Calculated properties

formula, case, functional, remark, harm. freq. [cm⁻¹]
"SiO₂(101) (α-cristobalite, 4.9 single silanols/nm²)", "band of the bend of OH bonded to Si (mixed with the Si-O stretch of OH bonded to Si; motion of the slab's own bonds; the 5th highest in wavenumber of 6 such; one mode per cell) at the reacting site before the step Si-O-H* + HfCl4 → Si-O-HfCl3* + HCl (earlier: SiCl4 binds at O-H and loses Cl as HCl, then H2O replaces the grafted group's Cl with OH, releasing HCl (three times)), 1.6 nm² supercell", GGA-PBEsol, such values missed their lab check in r2SCAN+rVV10, 944
monoclinic gallium oxide, "complex of a fluorine substitutional on oxygen and a beryllium substitutional on gallium (F(O)–Be(Ga)), charge 0, at a 4-fold site of Ga and a 3-fold site of O, Cs symmetry, local vibrational mode: the 2nd highest of 2", r²SCAN, "its lab check passed, but had no case like this; may lie within the host's longitudinal optical band", 847